GaInSb2Te6, two-dimensional (2D) nanosheet
functional: HSE06+D3(BJ)
remark: doubtful: the step to a band edge, which was taken from another method's bands, may not hold here
calculated direct gap Eg,dir: 0.720 eV

WMoSe4, two-dimensional (2D) nanosheet, biaxial strain ε∥ = -2%
functional: Stillinger-Weber (force field)
remark: without LO-TO splitting
highest-frequency Γ mode without LO–TO splitting: 392 1/cm

Ba4GaTaO8 in No. 12
functional: GGA-PBEsol
calculated direct gap Eg,dir: 3.273 eV

GeSi4C7 in P-6, +1.5% shear strain between [11-20] and [1-100]
functional: PBE+D3(BJ)
average distance from each atom to its closest neighbor: 1.672 Å
shortest Ge–neighbor distance in the first coordination shell: 1.940 Å
longest Ge–neighbour distance in the first coordination sphere: 1.956 Å

B2 ScAl in No. 221, -1% biaxial strain parallel to (001)
functional: GGA-PBEsol
remark: without LO-TO splitting
highest-frequency Γ mode without LO–TO splitting: 293 1/cm

inverse spinel cadmium stannate in No. 74
functional: rVV10
calculated band gap: 0.18 eV

PbGe2SiS5 in Cm
functional: GGA-PBE
a-axis length: 11.97 Å
b-axis lattice constant: 5.430 Å
c-axis length: 8.678 Å
ρ: 4.342 g cm⁻³
average distance from each atom to its closest neighbor: 2.365 Å
β (conventional cell): 132.8 deg

YSc2InN4 in No. 119
functional: GGA-PBE
remark: without LO-TO splitting
highest-frequency Γ mode without LO–TO splitting: 490 1/cm